DFT results

When the reaction CH3CH(CH3)OH* → CH3CH(CH2)OH* + H* on Ru(0001) precovered with 0.6 cymene per nm² (1.59 nm² cell, cymene: p-cymene) is calculated with harmonic transition-state theory on RPBE//rev-vdW-DF2 (remark: any barrier to entering the layer is left out; may be too fast, as any rise to the separated fragments isn't counted), the log10 γ (reaction probability per gas-phase collision with the surface, no blocking by the layer, 300 °C) is -13.4.